First-principles data

Si incorporated on the Ga sublattice (SiGa) in SnAl3Ga2Sr5 (space group P-6m2) (1 out of 6) was studied in DFT (PBEsol), where its average DOS within approximately ±0.4 eV of the Fermi level equals 0.354 states/eV per atom.
Within hybrid DFT (HSE06), a neutral P-on-Mn antisite defect (PMn) in RhMnBaP2 (space group I-4m2) (25-atom simulation cell) is found to have an average DOS within approximately ±0.4 eV of the Fermi level of 0.361 states/eV per atom.
A neutral Pd vacancy in MgHf3Pd4 (space group P4/mmm) (32-atom cell) was studied in DFT (PBEsol), where its average DOS within approximately ±0.4 eV of the Fermi level equals 0.847 states/eV per atom.
Within hybrid DFT (HSE06), Se substituting for As in BaAg4As2 (space group P42/mnm) (1 in 8) is found to have an average DOS within approximately ±0.4 eV of the Fermi level of 0.146 states/eV per atom.
Within r2SCAN+D3(BJ)-ATM, a neutral Pd-on-Ge antisite defect (PdGe) in Sn3PdLa3Ge2 (space group P31m) (27-atom simulation cell) is found to have an average DOS within approximately ±0.4 eV of the Fermi level of 0.506 states/eV per atom.
Within DFT (r2SCAN), Ca incorporated on the Mg sublattice (CaMg) in InMg2SrGe (space group I4mm) (1 out of 10) is found to have an average DOS within approximately ±0.4 eV of the Fermi level of 0.293 states/eV per atom.
Within DFT (PBEsol), Cu incorporated on the Pd sublattice (CuPd) (5-fold site) in Al4Pd2LaSi (space group P4/nmm) (1 out of 8) is found to have an average DOS within approximately ±0.4 eV of the Fermi level of 0.356 states/eV per atom.
Within hybrid DFT (HSE06), Cr2Nb2V3 (space group C2/m) is found to have an average DOS within approximately ±0.4 eV of the Fermi level of 0.774 states/eV per atom.
Ag2GeSbS4 (space group Pmn21) was studied in r2SCAN+D3(BJ)-ATM, where its average DOS within approximately ±0.4 eV of the Fermi level equals 0.113 states/eV per atom.
A neutral Cu vacancy in CsCu4Se3 (space group P4/mmm) (32-atom cell) was studied in DFT (PBEsol), where its average DOS within approximately ±0.4 eV of the Fermi level equals 0.538 states/eV per atom.
AuSn2Sb (space group R-3m) was studied in HISS, where its average DOS within approximately ±0.4 eV of the Fermi level equals 0.367 states/eV per atom.
Sb incorporated on the Sn sublattice (SbSn) in SnAg5Mg6 (space group Immm) (1 out of 4) was studied in r2SCAN+SOC, where its average DOS within approximately ±0.4 eV of the Fermi level equals 0.260 states/eV per atom.
Within DFT (r2SCAN), Al3Cu2PdZr3 (space group P-62m) is found to have an average DOS within approximately ±0.4 eV of the Fermi level of 0.504 states/eV per atom.
Within DFT (r2SCAN), Co incorporated on the Ni sublattice (CoNi) (site 5 of 5) in Ni6FeMn (space group P4/mmm) (x_Co = 4.17%) is found to have an average DOS within approximately ±0.4 eV of the Fermi level of 0.528 states/eV per atom, a spin polarization near the Fermi level of -42.20 %, a total magnetization of the cell of 44.19 μ_B and a largest atomic spin magnetic moment of 3.633 μ_B.
Within DFT (r2SCAN), C incorporated on the N sublattice (CN) (next to 1 Hf, 4 Nb and 1 Ti) in NbTi2HfN4 (space group P4mm) (1 out of 16) is found to have an average DOS within approximately ±0.4 eV of the Fermi level of 0.398 states/eV per atom.
Au incorporated on the Ir sublattice (AuIr) in ZnIrMg4 (space group I4/m) (1 out of 10) was studied in DFT (r2SCAN), where its average DOS within approximately ±0.4 eV of the Fermi level equals 0.393 states/eV per atom.